Calculated properties

r2SCAN+rVV10 run on dititanium carbide (111) with a cadmium(0001) overlayer finished: interfacial work of separation = 3.28 J m-2, shortest interatomic distance across the interface = 2.95 Å, contact potential = -0.75 eV